{"formula": "Al8SbAs7", "sg": "No. 216", "case": "P interstitial defect (P_i), alloy with ordered site occupancies", "xc": "DD-RSH-CAM", "remark": "a lower state may be missing; a charge may not be stable; this method missed its lab check", "(+1/0) charge transition level above the VBM [eV]": 0.90, "(+1/0) charge transition level below the CBM [eV]": 0.89, "(0/-1) charge transition level above the VBM [eV]": 0.94, "(0/-1) charge transition level below the CBM [eV]": 0.84}
{"formula": "amorphous InGaZnO4 surface with 6.9 OH groups per nm²", "case": "band of the antisymmetric N-C stretch of CH2 bonded to C and N (mixed with the rock of CH3 bonded to C; one mode per cell) at the reacting site before the step O-H* + O-SiH2(NEt2)* → (O)2SiH2* + HNEt2 (earlier: SiH2(NEt2)2 binds at O-H and loses NEt2 as HNEt2), cell covering 1.2 square nanometres", "xc": "r2SCAN+rVV10", "remark": "not checked against measurements; one small patch, and a learned potential made the glass", "out-of-plane IR intensity per cell [km/mol]": 15}
{"formula": "β-Ga2O3", "sg": "No. 12", "case": "Ga-site Fe adjacent to O-site C (Fe_Ga–C_O), charge +3, spin 2, on the Ga site with 6 O at a mean 2.00 Å and the O site with 3 Ga at a mean 1.87 Å, about Cs symmetry, nucleus: Ga with 3 O at 1.82 to 1.91 Å, 2.64 Å from the atom with the most spin, mean of 2 alike", "xc": "PBEsol on HSE06 geometries", "remark": "the isotropic part lacks core polarization", "A_iso(⁶⁹Ga) [MHz]": 21.6, "⁶⁹Ga anisotropic hyperfine parameter b (A∥ = a + 2b) [MHz]": 2.08}
{"formula": "Co", "sg": "No. 194", "case": "freestanding (0001) thin film (t = 1.19 nm), 6 layers of atoms, upper face decorated with ordered oxygen adatoms at an areal density of 9.6 nm⁻²", "xc": "RPBE on rescaled PBEsol geometries", "remark": "this method missed its lab check on elements' work functions", "work function Φ averaged over both faces [eV]": 5.31}
{"formula": "rock salt MgO", "case": "O-site N adjacent to Mg-site Li (N_O–Li_Mg), charge 0, S = 1, approximately C2v symmetry", "xc": "HSE06", "total spin-up minus spin-down population of the Li atoms [electrons]": 0.02, "total spin-up minus spin-down population of the Mg atoms [electrons]": 0.05, "total spin-up minus spin-down population of the N atoms [electrons]": 1.58, "total spin-up minus spin-down population of the O atoms [electrons]": 0.35}
{"formula": "antipolar orthorhombic (Pbca) ZrO2 with In on 6.25% of the cation sites and compensating vacancies on 1.56% of the O sites", "case": "clamped to the polar phase's (001) plane at 0% biaxial strain, in its own lowest orientation, one quasi-random Zr30In2O63 cell", "xc": "r2SCAN", "remark": "not checked against measurements", "shortest edge length of the pseudo-cubic unit cell [angstrom]": 5.059, "intermediate edge length of the pseudocubic cell [angstrom]": 5.080, "long-axis lattice parameter of the pseudocubic cell [angstrom]": 5.285}
{"formula": "cyclic surface species [C(CHC)CCHCHCH] on the Al termination of Ni2Al3(10-11)", "xc": "RPBE//rev-vdW-DF2", "remark": "the same calculation in rev-vdW-DF2 missed its lab check", "formation energy (reference species: CH4(g), H2(g)) [eV]": 9.26}
{"formula": "amorphous In-Zn oxide (In:Zn = 1:3)", "case": "O atom (bonded to 3 In and 1 Zn; 3.82 Å from the defect) at an O vacancy holding one H (charge -1; as H on metal; the missing O was bonded to 1 In and 3 Zn; nearest metals Zn at 1.9 Å, Zn at 2.0 Å, Zn at 2.1 Å, In at 2.2 Å and Zn at 3.1 Å)", "xc": "r2SCAN", "remark": "not checked against measurements; a learned potential made the glass; it may ionize in a larger cell; metals trap two of the electrons, and in HSE06 such forms are almost never as stable as charge +1; without the cell's charged background, about 0.2 eV higher per unit of positive charge; with the core hole its sign may differ", "O 1s XPS binding energy shift (initial-state approximation) referenced to the mean of all O sites in the defect-free film [eV]": -0.56, "initial-state ΔBE(O 1s) vs. the same atom without the defect [eV]": -0.19}
{"formula": "initially clean (10-10) surface of GaN after 4.1 N per nm² have each been replaced by 3 F", "case": "removal of one surface atom as GaF3(g), simulation cell with a 0.99 nm² cross-section parallel to the surface", "xc": "RPBE//r2SCAN+rVV10", "remark": "not checked against measurements; an upper bound", "E_rem, lowest value among the sites found, any ligands sourced from the surface [eV]": 1.52}
{"formula": "amorphous indium-zinc oxide (5:1 In:Zn)", "case": "O atom (bonded to 3 In; 1.79 Å from the defect) at interstitial H (charge +1; as a hydroxyl; nearest metals Zn at 2.4 Å, In at 2.6 Å, In at 2.7 Å, In at 3.0 Å and In at 3.1 Å)", "xc": "LAK on r2SCAN geometries", "remark": "such values missed their lab check; a learned potential made the glass", "¹⁷O NMR quadrupolar coupling parameter C_Q [MHz]": 3.76}
{"formula": "amorphous La2Si2O7", "case": "reaction Si-O + H2 → Si-H + H-O of one molecule with one Si-O bond, at one 1.61 Å bond picked as typical, with the attacked Si bonded to 4 O, and the leaving O to 1 Si and 2 La at angles of 95° and 139° to the bond", "xc": "transition-state theory on r2SCAN+rVV10", "remark": "not checked against measurements; a learned potential made the glass; other bonds change too; may be several orders of magnitude too high; the search is unsure in glasses with a metal; includes the molecule's move from another atom, where it may react more easily; the attacked bond doesn't fully break; no tunnelling or back reaction", "decadic logarithm of the rate coefficient in s⁻¹ for a molecule in the site neighbouring the bond at 25 °C": -25.1}
{"formula": "c-BAs", "case": "W interstitial defect (W_i), neutral charge state", "xc": "PBEsol (partly with r2SCAN force constants) + T-matrix and Boltzmann transport", "remark": "the same calculation in r2SCAN missed its lab check; from a small supercell, whose images affect the defect strongly; the force constants are rough", "lattice thermal conductivity at 300 K for a defect concentration of 1 × 10¹⁷ cm⁻³ [W/m·K]": 1200, "lattice thermal conductivity (LTC) with 1 × 10^18 defects/cm^3 at T = 300 K [W/m·K]": 860, "κ_L at 300 K with 1 × 10¹⁹ defects/cm³ [W/m·K]": 284, "300 K lattice thermal conductivity at a defect density of 1E20 cm-3 [W/m·K]": 74.9}
{"formula": "bcc Mo Σ5 (210)[001] symmetrical tilt grain boundary with Br impurity", "case": "A = 0.89 nm² per solute", "xc": "RPBE", "remark": "only its sign in r2SCAN was checked against measurements", "Rice-Wang change in work of separation per solute atom, solute at its most stable site on either fracture surface (negative if embrittling) [eV]": -4.63}
{"formula": "reaction CpH* → (Cp)* + H* on Al/Cu-terminated θ-CuAl2(101)", "xc": "RPBE//rev-vdW-DF2", "E_TS relative to the gas-phase reactant [eV]": 0.70}
{"formula": "amorphous indium-zinc oxide (2:1 In:Zn)", "case": "Zn atom (with a share of the trapped electrons; neighbours O at 1.94, 2.05 and 2.08 Å; nearest metal Zn at 2.41 Å; 1.74 Å from the defect) at an O vacancy with one H 3.7 Å away (charge -1; as H on metal; the missing O was bonded to 1 In and 2 Zn; the metals nearest to the vacant site are Zn at 1.7 Å, In at 1.8 Å, Zn at 1.8 Å, Zn at 3.0 Å and In at 3.4 Å)", "xc": "r2SCAN", "remark": "not checked against measurements; a learned potential made the glass; it may ionize in a larger cell; metals trap two of the electrons, and in HSE06 such forms are almost never as stable as charge +1; without the cell's charged background, about 0.2 eV higher per unit of positive charge; with the core hole its sign may differ", "Zn 1s XPS binding energy shift (initial-state approximation) referenced to the mean of all Zn sites in the defect-free film [eV]": 0.76, "initial-state ΔBE(Zn 1s) vs. the same atom without the defect [eV]": 0.70}
{"formula": "c-BN", "case": "B-site Mg adjacent to B-site C (Mg_B–C_B), charge -1, spin 1/2, about C1 symmetry, nucleus: Mg with 4 N at 1.82 to 1.84 Å, part of the defect, 2.61 Å from the atom with the most spin", "xc": "HSE06", "remark": "this charge is never the stable one; the isotropic part lacks core polarization", "isotropic hyperfine constant a(²⁵Mg) [MHz]": -1.29, "anisotropic ²⁵Mg hyperfine coupling constant b (A∥ = a + 2b) [MHz]": -0.31}